Within PBEsol, a neutral Al vacancy (12-fold site) in CrCoAl5 (space group P4/mmm) (28-atom cell, from the pure elements) is found to have a defect formation enthalpy ΔH$_f$ of 1.25 eV.

Within r2SCAN, a neutral $\mathrm{V_{Sr}}$ center (site 2 of 2) in AuSr$_4$N$_2$I (space group R-3m) (32-atom host supercell, chemical potentials taken from the elemental phases) is found to have a defect formation enthalpy ΔH$_f$ of 4.12 eV.

A neutral $\mathrm{V_{Ga}}$ center in Ga$_2$NiFe$_4$ (space group R-3m) (28-atom host supercell, chemical potentials taken from the elemental phases) was studied in PET-OMat-S (machine-learned potential), where its defect formation enthalpy ΔH$_f$ equals 2.04 eV.

A neutral $\mathrm{V_{Se}}$ center (site 1 of 4) in Pt$_2$SSe$_2$Te (space group Pm) (24-atom host supercell, chemical potentials taken from the elemental phases) was studied in r2SCAN (remark: doubtful: it includes the strain energy of another functional's geometry), where its defect formation enthalpy ΔH$_f$ equals 1.95 eV.

A neutral $\mathrm{Ni_{i}}$ center in Al$_9$Cu$_2$Ni$_2$Pt$_2$ (space group P3m1) (45-atom host supercell, chemical potentials taken from the elemental phases) was studied in r2SCAN, where its defect formation enthalpy ΔH$_f$ equals -0.31 eV.

A neutral S vacancy (site 3 of 3) in Mo2S3Te (space group P2/m) (24-atom cell, from the pure elements) was studied in rVV10, where its defect formation enthalpy ΔH$_f$ equals 3.03 eV.

A neutral $\mathrm{O_{i}}$ center in Ga$_6$N$_5$Sb (space group Pm) (24-atom host supercell, chemical potentials taken from the elemental phases) was studied in rMS-RPBEl (remark: doubtful: it includes the strain energy of another functional's geometry), where its defect formation enthalpy ΔH$_f$ equals -0.47 eV.

Within PBEsol, a neutral $\mathrm{Ga_{P}}$ center (site 1 of 3) in Ga$_6$InP$_3$Sb$_4$ (space group Cm) (42-atom host supercell, chemical potentials taken from the elemental phases) is found to have a defect formation enthalpy ΔH$_f$ of 1.12 eV.

Within LDA, a neutral $\mathrm{V_{Al}}$ center (site 2 of 3) in Al$_3$CuTi$_2$ (space group P3m1) (24-atom host supercell, chemical potentials taken from the elemental phases) (remark: doubtful: it includes the strain energy of another functional's geometry) is found to have a defect formation enthalpy ΔH$_f$ of 1.43 eV.

A neutral $\mathrm{F_{i}}$ center in LaSe$_2$ (space group C2/m) (supercell of 24 atoms, under selenium-rich conditions) was studied in r2SCAN, where its defect formation enthalpy ΔH$_f$ equals -2.28 eV.

A neutral $\mathrm{Mg_{i}}$ center in Mg$_3$Si$_2$ (space group P4/mbm) (supercell of 40 atoms, under silicon-rich conditions) was studied in PET-OMAD-S (machine-learned potential), where its defect formation enthalpy ΔH$_f$ equals 1.49 eV.

A neutral $\mathrm{V_{Se}}$ center (site 1 of 4) in LaKGeSe$_4$ (space group P2$_1$) (28-atom host supercell, chemical potentials taken from the elemental phases) was studied in PBEsol, where its defect formation enthalpy ΔH$_f$ equals 1.52 eV.

Within PBEsol, a neutral $\mathrm{V_{Ru}}$ center (8-fold site) in Al$_3$Ni$_2$CoRu$_2$ (space group R3m) (32-atom host supercell, chemical potentials taken from the elemental phases) is found to have a defect formation enthalpy ΔH$_f$ of 0.80 eV.

A neutral Nb-on-Te antisite in LiNbTe2 (space group P63/mmc) (32-atom cell, from the pure elements) was studied in r2SCAN (remark: doubtful: it includes the strain energy of another functional's geometry), where its defect formation enthalpy ΔH$_f$ equals 4.78 eV.

The neutral Te vacancy (site 3 of 4) in ordered Sb2S0.5Se0.5Te2 (space group R3m, no. 160) (relative to the pure elements, supercell of 40 atoms) was studied in rVV10, where its defect formation enthalpy ΔH$_f$ equals 1.63 eV.

Within r2SCAN, a neutral $\mathrm{V_{As}}$ center (site 3 of 4) in Zr$_7$As$_4$ (space group P-1) (supercell of 44 atoms, under zirconium-rich conditions) is found to have a defect formation enthalpy ΔH$_f$ of 1.52 eV.

A neutral $\mathrm{V_{Sb}}$ center (site 4 of 4) in AlIn$_5$As$_2$Sb$_4$ (space group P1) (36-atom host supercell, chemical potentials taken from the elemental phases) was studied in r2SCAN+D3(BJ) (remark: doubtful), where its defect formation enthalpy ΔH$_f$ equals 3.01 eV.

A neutral O interstitial in BaOsBiO6 (space group P312) (27-atom cell, from the pure elements) was studied in SevenNet-l3i5 (machine-learned potential), where its defect formation enthalpy ΔH$_f$ equals 0.54 eV.

Within mBEEF, a neutral $\mathrm{B_{P}}$ center (site 2 of 2) in B$_2$NP (space group R3m) (32-atom host supercell, chemical potentials taken from the elemental phases) (remark: doubtful: it includes the strain energy of another functional's geometry) is found to have a defect formation enthalpy ΔH$_f$ of 1.33 eV.

A neutral O interstitial in Sn2GeSiO8 (space group Imm2) (36-atom cell, from the pure elements) was studied in HSE06, where its defect formation enthalpy ΔH$_f$ equals 2.46 eV.

A neutral $\mathrm{Cu_{Si}}$ center (site 1 of 2) in GaCuSi$_2$O$_6$ (space group R3) (40-atom host supercell, chemical potentials taken from the elemental phases) was studied in PBEsol+D3(BJ) (remark: doubtful: it includes the strain energy of another functional's geometry), where its defect formation enthalpy ΔH$_f$ equals 5.05 eV.

Within SOGGA, a neutral $\mathrm{V_{Mn}}$ center in MnCuRbTe$_2$ (space group Imm2) (30-atom host supercell, chemical potentials taken from the elemental phases) (remark: doubtful: it includes the strain energy of another functional's geometry) is found to have a defect formation enthalpy ΔH$_f$ of 0.87 eV.

A neutral $\mathrm{N_{i}}$ center in PbC$_2$N$_2$S$_2$ (space group C2/c) (28-atom host supercell, chemical potentials taken from the elemental phases) was studied in LDA (remark: doubtful: it includes the strain energy of another functional's geometry), where its defect formation enthalpy ΔH$_f$ equals 1.44 eV.

A neutral $\mathrm{In_{Ga}}$ center (site 3 of 3) in GaInSeTe (space group P3m1) (36-atom host supercell, chemical potentials taken from the elemental phases) was studied in PET-MAD-S 1.6+D3(BJ) (machine-learned potential), where its defect formation enthalpy ΔH$_f$ equals -0.25 eV.